Calculated properties

clean GaN(10-10) surface, ordered monolayer of the amine C10H6F17N (R-NH2 → RNH2*, R = 1H,1H,2H,2H-perfluorodecyl), Γ = 3.04 molecules nm⁻², 1/cell | optB88-vdW on rev-vdW-DF2 geometries (remark: not checked against measurements; protons moved, so the layer isn't quite the equation's product) | reaction energy per molecule (from the uncoated surface and the gas, negative if favourable): -3.28 eV
adsorbate-free β-phase Ga2O3(010), ordered monolayer of the sulfonic acid C10H5F17O3S (R-SO3H → RSO3* + H*, R = 1H,1H,2H,2H-perfluorodecyl, H* on a surface anion), Γ = 2.91 molecules nm⁻², 2/cell | rev-vdW-DF2 (remark: not checked against measurements; the uncoated surface has a lower, rebuilt form) | reaction energy per molecule (from the uncoated surface and the gas, negative if favourable): -3.47 eV | reaction energy per area (from the uncoated surface and the gas, negative if favourable): -10.1 eV/nm²
bare Ir(111) substrate, ordered monolayer of the phosphonic acid C11H25O3P (R-PO(OH)2 → RPO3H* + ½ H2, R = undecyl), Γ = 3.93 molecules nm⁻², 1/cell | optB88-vdW on rev-vdW-DF2 geometries (remark: not checked against measurements; a thicker slab probably binds a little more strongly) | reaction energy per molecule (from the uncoated surface and the gas, negative if favourable): -2.59 eV
bare Au(111) substrate, ordered monolayer of the amine C8H19N (R-NH2 → RNH2*, R = octyl), Γ = 3.92 molecules nm⁻², 2/cell | rev-vdW-DF2 (remark: not checked against measurements; without the herringbone reconstruction; not every molecule is bonded to the surface) | reaction energy per molecule (from the uncoated surface and the gas, negative if favourable): -1.18 eV | reaction energy per area (from the uncoated surface and the gas, negative if favourable): -4.6 eV/nm²
bare WC(0001), ending in W, ordered monolayer of the thiol C6H6S (R-SH → RS* + ½ H2, R = phenyl), Γ = 3.42 molecules nm⁻², 1/cell | optB88-vdW on rev-vdW-DF2 geometries (remark: not checked against measurements; a ring has leant over, and binds through its carbons) | reaction energy per molecule (from the uncoated surface and the gas, negative if favourable): -2.77 eV
bare Cu(100) substrate, ordered monolayer of the thiol C11H25NS (R-SH → RS* + ½ H2, R = 11-aminoundecyl), Γ = 4.51 molecules nm⁻², 2/cell | BEEF-vdW on rev-vdW-DF2 geometries (remark: not checked against measurements; without the metal adatoms that real thiolates bind) | reaction energy per molecule (from the uncoated surface and the gas, negative if favourable): -1.85 eV
bare tetragonal SrTiO3(001), SrO-ended, ordered monolayer of the sulfonic acid C8H18O3S (R-SO3H → RSO3* + H*, R = octyl, H* on a surface anion), Γ = 4.95 molecules nm⁻², 3/cell | BEEF-vdW on rev-vdW-DF2 geometries (remark: not checked against measurements) | reaction energy per molecule (from the uncoated surface and the gas, negative if favourable): -2.66 eV
clean RuAl(110) surface, ordered monolayer of the amine C10H6F17N (R-NH2 → RNH2*, R = 1H,1H,2H,2H-perfluorodecyl), Γ = 3.19 molecules nm⁻², 2/cell | BEEF-vdW on rev-vdW-DF2 geometries (remark: not checked against measurements; r2SCAN+rVV10's magnetism here may be an artefact) | reaction energy per molecule (from the uncoated surface and the gas, negative if favourable): -1.52 eV | work function of the uncoated surface: 4.91 eV
clean rutile GeO2 (110) surface, ordered monolayer of the carboxylic acid C5H10O2 (R-COOH → RCOO* + H*, R = butyl, H* on a surface anion), Γ = 2.8 molecules nm⁻², 1/cell | optB88-vdW on rev-vdW-DF2 geometries (remark: not checked against measurements; sensitive to the slab's thickness) | reaction energy per molecule (from the uncoated surface and the gas, negative if favourable): -2.62 eV
bare Ag(111) substrate, ordered monolayer of the carboxylic acid C8H8O2 (R-COOH → RCOO* + ½ H2, R = benzyl), Γ = 4.63 molecules nm⁻², 2/cell | rev-vdW-DF2 (remark: not checked against measurements) | reaction energy per molecule (from the uncoated surface and the gas, negative if favourable): -0.65 eV | reaction energy per area (from the uncoated surface and the gas, negative if favourable): -3.0 eV/nm² | work function of the uncoated surface: 4.78 eV
bare w-ZnO(10-10), ordered monolayer of the thiol C2H6S (R-SH → RS* + H*, R = ethyl, H* on a surface anion), Γ = 4.47 molecules nm⁻², 3/cell | BEEF-vdW on rev-vdW-DF2 geometries (remark: not checked against measurements) | reaction energy per molecule (from the uncoated surface and the gas, negative if favourable): -1.62 eV
bare Ti(0001) substrate, ordered monolayer of the thiol C6H6S (R-SH → RS* + ½ H2, R = phenyl), Γ = 3.85 molecules nm⁻², 2/cell | BEEF-vdW on rev-vdW-DF2 geometries (remark: not checked against measurements; r2SCAN+rVV10's magnetism here may be an artefact; a ring has leant over, and binds through its carbons; a packing with broken molecules is lower, so the layer may not last; without spin, though the layer may be magnetic) | reaction energy per molecule (from the uncoated surface and the gas, negative if favourable): -3.31 eV
bare m-ZrO2(001) surface, ordered monolayer of the phosphonic acid C4H11O3P (R-PO(OH)2 → RPO3H* + H*, R = butyl, H* on a surface anion), Γ = 2.48 molecules nm⁻², 2/cell | BEEF-vdW on rev-vdW-DF2 geometries (remark: not checked against measurements; the surface may rebuild to a lower form; protons moved, so the layer isn't quite the equation's product; includes a rearrangement of the surface) | reaction energy per molecule (from the uncoated surface and the gas, negative if favourable): -2.84 eV
bare Al(111) substrate, ordered monolayer of C6H6O (R-OH → RO* + ½ H2, R = phenyl), Γ = 3.63 molecules nm⁻², 1/cell | rev-vdW-DF2 (remark: not checked against measurements; a thicker slab binds a little more weakly) | reaction energy per molecule (from the uncoated surface and the gas, negative if favourable): -1.36 eV | reaction energy per area (from the uncoated surface and the gas, negative if favourable): -4.9 eV/nm²
bare Pt(111) substrate, ordered monolayer of the carboxylic acid C5H10O2 (R-COOH → RCOO* + ½ H2, R = butyl), Γ = 4.28 molecules nm⁻², 2/cell | optB88-vdW on rev-vdW-DF2 geometries (remark: not checked against measurements) | reaction energy per molecule (from the uncoated surface and the gas, negative if favourable): -0.84 eV
bare Rh(111) substrate, ordered monolayer of the phosphonic acid C18H39O3P (R-PO(OH)2 → RPO3* + H2, R = octadecyl), Γ = 3.22 molecules nm⁻², 1/cell | BEEF-vdW on rev-vdW-DF2 geometries (remark: not checked against measurements) | reaction energy per molecule (from the uncoated surface and the gas, negative if favourable): -1.43 eV | work function of the uncoated surface: 5.37 eV
bare Mo(110), ordered monolayer of the carboxylic acid C12H25NO2 (R-COOH → RCOO* + ½ H2, R = 11-aminoundecyl), 3.58 molecules per nm², 1 per cell | optB88-vdW on rev-vdW-DF2 geometries (remark: not checked against measurements; a carboxylate has bent over, and binds through its carbon too) | reaction energy per molecule (from the uncoated surface and the gas, negative if favourable): -3.74 eV
bare Ni(111) substrate, ordered monolayer of the alkyne C14H26 (R-C≡CH → RCC* + ½ H2, R = dodecyl), Γ = 3.85 molecules nm⁻², 1/cell | BEEF-vdW on rev-vdW-DF2 geometries (remark: not checked against measurements) | reaction energy per molecule (from the uncoated surface and the gas, negative if favourable): -2.07 eV | work function of the uncoated surface: 5.28 eV
fully OH-capped 4H-SiC(0001) surface, one OH per topmost Si, ordered monolayer of the silanetriol C10H7F17O3Si (O-H* + R-Si(OH)3 → O-Si(OH)2R* + H2O, R = 1H,1H,2H,2H-perfluorodecyl), Γ = 3.49 molecules nm⁻², 2/cell | rev-vdW-DF2 (remark: not checked against measurements; on the hexagonally stacked one of this polytype's two terraces; the silanes aren't cross-linked) | reaction energy per molecule (from the uncoated surface and the gas, negative if favourable): -1.10 eV | reaction energy per area (from the uncoated surface and the gas, negative if favourable): -3.9 eV/nm²
bare Pd(111) substrate, ordered monolayer of the thiol C10H5F17S (R-SH → RS* + ½ H2, R = 1H,1H,2H,2H-perfluorodecyl), Γ = 2.54 molecules nm⁻², 1/cell | r2SCAN+rVV10 on rev-vdW-DF2 geometries (remark: not checked against measurements; r2SCAN+rVV10's magnetism here may be an artefact) | reaction energy per molecule (from the uncoated surface and the gas, negative if favourable): -2.71 eV | work function of the uncoated surface: 5.34 eV
(110) face of Si with one Si–H bond per top-layer atom, ordered monolayer of the alkene C6H12 (Si-H* + R-CH=CH2 → Si-CH2CH2R*, R = butyl), Γ = 3.19 molecules nm⁻², 2/cell | r2SCAN+rVV10 on rev-vdW-DF2 geometries (remark: not checked against measurements) | reaction energy per molecule (from the uncoated surface and the gas, negative if favourable): -1.66 eV
bare rutile TiO2(110), ordered monolayer of the carboxylic acid C8H8O2 (R-COOH → RCOO* + H*, R = benzyl, H* on a surface anion), 5.23 molecules per nm², 2 per cell | optB88-vdW on rev-vdW-DF2 geometries (remark: not checked against measurements; sensitive to the slab's thickness; not every molecule is bonded to the surface; protons moved, so the layer isn't quite the equation's product) | reaction energy per molecule (from the uncoated surface and the gas, negative if favourable): -1.82 eV
clean rutile SnO2 (110) surface, ordered monolayer of the carboxylic acid C7H6O2 (R-COOH → RCOO* + H*, R = phenyl, H* on a surface anion), Γ = 2.33 molecules nm⁻², 1/cell | BEEF-vdW on rev-vdW-DF2 geometries (remark: not checked against measurements; sensitive to the slab's thickness) | reaction energy per molecule (from the uncoated surface and the gas, negative if favourable): -2.38 eV
bare Re(0001) substrate, ordered monolayer of the thiol C18H38S (R-SH → RS* + ½ H2, R = octadecyl), Γ = 3.81 molecules nm⁻², 1/cell | rev-vdW-DF2 (remark: not checked against measurements) | reaction energy per molecule (from the uncoated surface and the gas, negative if favourable): -3.55 eV | reaction energy per area (from the uncoated surface and the gas, negative if favourable): -13.5 eV/nm² | work function of the uncoated surface: 5.33 eV